compound	case	theory	remark	standard Gibbs energy difference (products − reactants) at 25 °C [kJ/mol]
aqueous conversion of [Ti(H3SiO4)(OH)5]²⁻ (octahedral, singlet, ligand bound by 1 O, protonated at O ×3) to [TiO(H3SiO4)(OH)3]²⁻ (square pyramidal, singlet, ligand bound by 1 O, protonated at O ×3)	balanced by liquid water; ligand, in any protonation state: silicate	ωB97M-V/SMD//B3LYP-D4 with 12 explicit outer waters and a learned potential's vibrations	not checked against measurements; unsure by about 10 kJ/mol	5.0
aqueous conversion of [NbO2(OH)3]²⁻ (trigonal bipyramidal, singlet) to [NbO(OH)5]²⁻ (octahedral, singlet)	water gained or lost referenced to the liquid	ωB97M-V/SMD//B3LYP-D4 with 12 explicit outer waters and a learned potential's vibrations	not checked against measurements; unsure by about 10 kJ/mol	22.0
the aqueous conversion of [SnCl2(H2O)4]²⁺ (octahedral, singlet) to [SnCl2(H2O)5]²⁺ (pentagonal bipyramidal, singlet)	balanced by liquid water	ωB97M-V/SMD//B3LYP-D4 with no outer waters	not checked against measurements	11.2
the aqueous conversion of [NiF(OH)(H2O)4] (octahedral, triplet) to [NiF(OH)(H2O)3] (square pyramidal, triplet)	balanced by liquid water	r2SCAN-D4/SMD//B3LYP-D4 with no outer waters	not checked against measurements	14.3
aqueous conversion of [Co(C2H3O2)2(H2O)4] (octahedral, quartet, ligand bound by 2 carboxyl O) to [Co(C2H3O2)2(H2O)2] (octahedral, quartet, ligand bound by 4 carboxyl O)	balanced by liquid water; ligand, in any protonation state: acetate	LC-ωPBE-D3(BJ)/SMD//B3LYP-D4 with no outer waters	not checked against measurements	-15.5
aqueous conversion of [TeCl2(OH)2(H2O)] (distorted square pyramidal, singlet) to [TeCl2(OH)2(H2O)2] (octahedral, singlet)	water gained or lost referenced to the liquid	r2SCAN-D4/SMD//B3LYP-D4 with no outer waters	not checked against measurements	22.7
aqueous conversion of [Ag(C3H4N2)(H2O)2]⁺ (T-shaped, singlet, ligand bound by 1 ring N, protonated at ring N) to [Ag(C3H4N2)(H2O)]⁺ (linear, singlet, ligand bound by 1 ring N, protonated at ring N)	balanced by liquid water; ligand, in any protonation state: imidazole	LC-ωPBE-D3(BJ)/SMD//B3LYP-D4 with no outer waters	not checked against measurements	-10.7
aqueous conversion of [Ta(H2P2O7)(OH)3(H2O)] (distorted octahedral, singlet, ligand bound by 2 phosphoryl O, protonated at phosphoryl O ×2) to [Ta(H3P2O7)(OH)4(H2O)] (octahedral, singlet, ligand bound by 1 phosphoryl O, protonated at phosphoryl O ×3)	balanced by liquid water; ligand, in any protonation state: pyrophosphate	ωB97M-V/SMD//B3LYP-D4 with no outer waters	not checked against measurements	27.1